DFT results

According to HSE06, Sr<sub>5</sub>BaSO<sub>3</sub>Te<sub>2</sub> (Cm, monoclinic) has a computed band gap of 1.99 eV. According to PBEsol, Pt<sub>3</sub>Ru<sub>3</sub>W<sub>2</sub> (P-6m2, hexagonal) has a lowest optical phonon at the zone centre (negative if imaginary) of 94.20 cm⁻¹, a resistivity from phonons at 300 K (in the basal plane) of 24.03 μΩ cm, a resistivity from phonons at 300 K (along c) of 19.88 μΩ cm, an electron-phonon coupling constant λ of 0.324 and an electrons' mean free path at 300 K of 6.915 nm. According to PBEsol, AlHg<sub>2</sub>LiSe<sub>4</sub> (I-4, tetragonal) has a lowest optical phonon at the zone centre (negative if imaginary) of 28.49 cm⁻¹. According to WC, In<sub>2</sub>Ca<sub>2</sub>I<sub>3</sub>Cl<sub>3</sub> (Cm, monoclinic) has an electron effective mass of 1.94 electron masses. At the optPBE-vdW level, SnGa<sub>2</sub>Ag<sub>4</sub>Sr<sub>2</sub>Si (C2, monoclinic) (remark: doubtful: the cell and its end members may not have kept one structure) shows an energy of mixing from SrAg2GaSn and SrAg2GaSi in the Imm2 structure of -3.957 meV/atom. At the LDA level, GaTi<sub>3</sub>B (Cmcm, orthorhombic) (remark: doubtful: it includes the strain energy of another functional's geometry) shows a formation energy of -0.45 eV per atom. According to LDA, ordered Ge<sub>0.125</sub>Si<sub>0.875</sub> (Cm, monoclinic) (remark: without LO-TO splitting) has a highest zone-center phonon of 512 cm⁻¹. At the HSE12 level, RhSc<sub>3</sub>Y<sub>3</sub>Si<sub>2</sub> (P-62m, hexagonal) shows a computed band gap of 0.00 eV. According to r²SCAN, Sn<sub>2</sub>CdMgP<sub>4</sub> (I-4, tetragonal) has a hole mass (harmonic mean over directions) of 0.269 m_e, a shear modulus (Hill average) of 30.67 GPa, a Young's modulus (Hill average) of 79.40 GPa, an elastic constant C11 of 91.24 GPa and an elastic constant C12 of 50.44 GPa. At the r²SCAN level, MoZn<sub>3</sub>O<sub>6</sub> (R3, rhombohedral) (under biaxial strain of +1% in the (0001) plane) shows an energy relative to the unstrained cell of 1.742 meV/atom and a mean in-plane stress, positive in tension of 2.444 GPa. At the PBEsol level, Ga<sub>4</sub>InAs<sub>2</sub>Sb<sub>3</sub> (Imm2, orthorhombic) (under biaxial strain of +2% in the (001) plane) (remark: doubtful: the gap is so narrow that the bands may be crossed or inverted) shows a computed band gap of 0.04 eV. According to PBEsol, VNbTa<sub>10</sub> (C2/m, monoclinic) has a bulk modulus of 204 GPa. According to PBEsol, Cu<sub>3</sub>In<sub>2</sub>YO<sub>6</sub> (C2/m, monoclinic) has a volume of 14.1 Å³ per atom. According to CHGNet 0.3.0 (machine-learned potential), Lu<sub>4</sub>PbBaO<sub>8</sub> (Amm2, orthorhombic) (under biaxial strain of -1.5% in the (001) plane) has a volume of 14.6 Å³ per atom. According to r²SCAN, Ni<sub>2</sub>Ag<sub>2</sub>AsP (P4mm, tetragonal) (at the lattice parameters of Rh<sub>2</sub>Ni<sub>2</sub>AsP) has a density of states within about 0.2 eV of the Fermi level of 0.599 states/eV per atom, a Drude plasma energy (mean over directions) of 5.992 eV, a Drude plasma energy (in the basal plane) of 6.233 eV, a Drude plasma energy (along c) of 5.479 eV, a resistivity times mean free path, ρλ (mean over directions) of 7.705 10⁻¹⁶ Ω m² and a resistivity times mean free path, ρλ (in the basal plane) of 7.031 10⁻¹⁶ Ω m². At the HSE06 level, Mn4Ni4BiSb3 (P-43m) shows a magnetic moment of 1.40 μB per atom. At the MACE-MPA-0 (machine-learned potential) level, AuAg<sub>2</sub> (I4/mmm, tetragonal) (under biaxial strain of +3% in the (001) plane, other dimensions fixed) (remark: without LO-TO splitting) shows a highest zone-center phonon of 113 cm⁻¹. According to HSE06, PbSrO<sub>2</sub> (Pmc2<sub>1</sub>, orthorhombic) has a computed band gap of 2.14 eV. At the rVV10 level, Y<sub>2</sub>S<sub>2</sub>BrI (Pmm2, orthorhombic) shows a shear modulus (Hill average) of 16.01 GPa, a Young's modulus (Hill average) of 39.64 GPa and a Poisson's ratio (Hill average) of 0.238. At the LDA level, In<sub>2</sub>AuPd (P-3m1, trigonal) (under biaxial strain of -1.5% in the (0001) plane) shows a lowest optical phonon at the zone centre (negative if imaginary) of 108.1 cm⁻¹. At the PBEsol level, PbGeSi8 (R3m) (remark: doubtful; metallic, and in good metals electrons carry most of the heat; the lattice part leaves out scattering by electrons, so may be too high) shows a lattice thermal conductivity along the c axis at 300 K of 1.609 W/(m K). According to HSE06, BaRh2Sb (R-3m) has an elastic Debye temperature of 219.9 K. At the PBEsol level, Fe6SnSi (P4/mmm) (remark: without LO-TO splitting) shows a highest zone-center phonon of 344 cm⁻¹. At the LDA level, PtIr<sub>2</sub> (Immm, orthorhombic) shows a volume of 14.2 Å³ per atom. According to OFR2, Ti<sub>2</sub>SnO (Cmmm, orthorhombic) has a formation energy of -1.25 eV per atom. According to PBEsol, Ag<sub>5</sub>Pt (P-6m2, hexagonal) has a volume of 16.3 Å³ per atom. At the PBEsol level, Ta<sub>2</sub>ZrNbN<sub>4</sub> (Pmm2, orthorhombic) (remark: without LO-TO splitting) shows a highest zone-center phonon of 664 cm⁻¹. According to r²SCAN, ordered In<sub>0.5</sub>Al<sub>0.5</sub>N (Pmn2<sub>1</sub>, orthorhombic) (uniaxially strained by -0.8% along [010]) has a longest distance from N to its first shell of neighbours of 2.171 Å and a mean transverse strain of 0.255 %. At the r²SCAN level, PtRh<sub>2</sub>Cu (I4/mmm, tetragonal) shows a resistivity from phonons at 300 K (in the basal plane) of 10.13 μΩ cm, a resistivity from phonons at 300 K (along c) of 27.30 μΩ cm, an electron-phonon coupling constant λ of 0.234 and an electrons' mean free path at 300 K of 9.323 nm. According to r2SCAN+D3(BJ), MgPb2I6 (C2/m) (+1.5% uniaxial strain along [010]) has a lattice constant a of 16.11 Å, a lattice constant b of 4.469 Å, a lattice constant c of 10.53 Å, a density of 5.415 g/cm³, a mean distance to the nearest neighbour of 3.066 Å and a shortest distance from Mg to its first shell of neighbours of 2.917 Å. According to LDA, Mg3Ga (I4/mmm) has a density of states within about 0.2 eV of the Fermi level of 0.398 states/eV per atom and a mean Fermi velocity of 10.25 10⁵ m/s. According to PET-OMat-S+D3(BJ) (machine-learned potential), Ga2NP (P3m1) has a volume of 15.6 Å³ per atom.